Simulation summary

gaseous Hf(NMe2)⁺, cation of: (dimethylamido)hafnium | ωB97M-V//ωB97X-D3(BJ) | ground-state spin multiplicity: 1
N interstitial in a TiN(111)/amorphous HfO2/TiN(111) stack containing 5.2 additional O per nm², 1.6 Å from the outermost electrode layer at interface 1, areal density 8.6×10¹³ cm⁻² | r2SCAN (remark: one site in one model; the defect moves or rebonds away from this site) | number of Bader electrons that the electrode gains from the defect: -0.42 | length of the N atom's shortest bond, to Hf: 2.07 Å | Bader charge of the N atom: -1.78 e
β-Si3N4(0001) (NH2: 6.0 nm⁻², NH: 6.0 nm⁻²), band of the bend of NH bonded to two Si (one mode per cell) at the reacting site before the step N-MoF5* + N2H4 → N-MoF4(NHNH2)* + HF (earlier: MoF6 binds at N-H and loses F as HF; one surface proton had also moved), cell area 1.5 nm² | r2SCAN+rVV10 (remark: not checked against measurements) | infrared intensity (per cell, field normal to the surface): 4.6 km/mol
the reaction CH3C(CH)CHC(CH2)CH3* + O* → CH3C(CH)CHC(CH)CH3* + OH* on Ru(10-15) | RPBE//rev-vdW-DF2 (remark: not checked against measurements) | reaction energy (each species adsorbed separately): -0.07 eV
reaction C2* → 2 C* on Mo(110) precovered with 10.7 O per nm², surface cell area 1.12 nm² | optB88-vdW//rev-vdW-DF2 (remark: the same calculation in rev-vdW-DF2 missed its lab check on clean surfaces' barriers; the layer rearranges into a higher form than its reference, and a lower one may exist; the layer has a lower arrangement that the search missed) | activation barrier from the adsorbed reactant: 0.81 eV
organosilicate glass (SiCOH) with one methyl group to three Si (modelled as Si30C10O55H30), reaction Si-CH3 + HF → Si-F + CH4 of one molecule with one Si-CH3 bond, at one 1.83 Å bond picked for a low product, with the attacked Si bonded to 3 O and 1 C, and the leaving C to 3 H and 1 Si at angles of 110°, 111° and 112° to the bond | rev-vdW-DF2 on r2SCAN+rVV10 geometries (remark: barely checked against measurements; the glass is a bond-switching model; probably about 0.2 eV too low, to judge by coupled cluster on molecules) | transition-state energy (relative to the free gas and the empty glass): 1.30 eV | activation barrier (from the molecule's lowest state beside the bond): 1.32 eV
gaseous Nb(NtBu)Br⁻, quartet, anion of: bromo(tert-butylimido)niobium | ωB97X-D3(BJ) | Hirshfeld charge on the Nb atom: 0.05 e | Hirshfeld charge on the tert-butylimido ligand: -0.59 e | Hirshfeld charge on the Br atom: -0.47 e | Hirshfeld spin population on the Nb atom: 2.93 | Hirshfeld spin population on the tert-butylimido ligand: 0.01 | Hirshfeld spin population on the Br atom: 0.06
the reaction 103/5 Mo(s) + Mo(PF3)6(g) → 6 Mo3P(s) + 18/5 MoF5(s) | r2SCAN+rVV10//rev-vdW-DF2 (remark: this method missed its lab check, putting depositions too far uphill) | electronic reaction energy: -4.66 eV | reaction free energy with each gas at 1 bar (200 °C): -3.98 eV | reaction free energy with each gas at 1 bar (300 °C): -3.81 eV | reaction free energy with each gas at 1 bar (400 °C): -3.66 eV
p(2×2) asymmetric-dimer structure of clean Si0.5Ge0.5(100), GeCl4 adsorbed, 1.22 nm² supercell | r2SCAN+rVV10 (remark: not checked against measurements; one random arrangement of the alloy) | molecular adsorption energy (negative if bound): -0.48 eV
[Ru(NH3)6]2+ in water, oct., spin mult. 1 | B3LYP-D4/C-PCM with no outer waters | highest harmonic wavenumber: 3530 cm-1
CH3I/γ-TiAl(110) (Al-terminated) | RPBE//rev-vdW-DF2 (remark: the same calculation in rev-vdW-DF2 missed its lab check) | adsorption energy (negative if bound): -0.01 eV | formation energy (against CH4(g), HI(g) and H2(g)): 0.73 eV
protonolysis reaction SiH3N(CH3)2(g) + HCOOH(g) → SiH3OCHO(g) + HN(CH3)2(g) | transition-state theory with Eckart tunneling on ωB97M-V//ωB97X-D3(BJ) (remark: this method missed its lab check on rates; overstated, as the saddle lies below the reactants) | log10 of the rate constant in cm³ molecule⁻¹ s⁻¹ (100 °C, high-pressure limit): -11.7 | log10 of the rate constant in cm³ molecule⁻¹ s⁻¹ (200 °C, high-pressure limit): -12.4 | log10 of the rate constant in cm³ molecule⁻¹ s⁻¹ (300 °C, high-pressure limit): -12.8 | log10 of the rate constant in cm³ molecule⁻¹ s⁻¹ (400 °C, high-pressure limit): -13.1
SiBr2Cl2(ads) on TiSi(210) (Si-term., b < c < a) | detailed balance with unit sticking on r2SCAN+rVV10//rev-vdW-DF2 (remark: the same calculation in rev-vdW-DF2 missed its lab check on binding energies) | log10 of the desorption rate constant in s⁻¹ (200 °C): 9.9 | log10 of the desorption rate constant in s⁻¹ (300 °C): 11.1 | log10 of the desorption rate constant in s⁻¹ (400 °C): 11.8
monoclinic hafnium(IV) oxide in P21/c, Ir_i, total spin moment of 0 μB in the +3 charge state and 1 μB in the +2 charge state | HISS + one-dimensional multiphonon theory with HSE06 coupling (remark: a lower electronic state was found; an unsure charge correction; the host also self-traps holes; the repulsion is overstated; such values missed their lab check badly, and real capture can be far faster) | direct multiphonon capture cross-section at 300 K (hole capture at charge +2): 8.3e-20 cm²
amorphous mixed oxide of indium, gallium and zinc in the atomic proportions 2:2:1, O atom (bonded to 2 In and 1 Zn at 1.97 to 2.15 Å), no defects, quench #3 | HSE06 on r2SCAN geometries (remark: such values missed their lab check; a learned potential made the glass) | quadrupole coupling C_Q of ¹⁷O: 4.34 MHz
transition state of the gas-phase reaction Hf(CH3)2Cp2 + cyclo[OSiH2OSiH2] → Hf(OSiH2OSiH2CH3)(CH3)Cp2, singlet path; second reactant: a molecular model of a siloxane ring of two Si; surface modeled: silica | ωB97X-D3(BJ) | Hf-C distance (breaking bond): 2.45 Å | Hf-C Mayer bond order (breaking bond): 0.74 | Si-O distance (breaking bond): 1.70 Å | Si-O Mayer bond order (breaking bond): 0.87 | Hf-O distance (forming bond): 2.26 Å | Hf-O Mayer bond order (forming bond): 0.27